Within transition-state theory on rev-vdW-DF2//r²SCAN+rVV10 (no better than guessing on published processes), the initial uptake of GeCl4 with no inhibitor on H-terminated Ge(100)-(2×1) (one H per dimer atom) vs. a-SiO2 (4.1 OH/nm²) (precursor gas at 10 Pa) (remark: this method missed its lab check on sticking probabilities; first steps on ideal surfaces, not a film's selectivity; one patch of a glass that a learned potential made; the limits are for a further step that takes 1 s or no time; the reference surface relaxed to a lower form; the slab has a lower form; this approach missed its lab check on selectivity; uptake on H-terminated Ge is rough; uptake on SiO2 may be too high) is found to have a lower-bound log10 uptake selectivity (rate on H-terminated Ge over rate on SiO2) at 400 °C of -3.2, a lower-bound log10 uptake selectivity (rate on H-terminated Ge over rate on SiO2) at 500 °C of -4.3, a lower-bound log10 uptake selectivity (rate on H-terminated Ge over rate on SiO2) at 600 °C of -5.1, a log₁₀ of the H-terminated Ge to SiO2 uptake-rate ratio at 400 °C (upper limit) of 0.2, a log₁₀ of the H-terminated Ge to SiO2 uptake-rate ratio at 500 °C (upper limit) of 0.3 and a log₁₀ of the H-terminated Ge to SiO2 uptake-rate ratio at 600 °C (upper limit) of 0.4.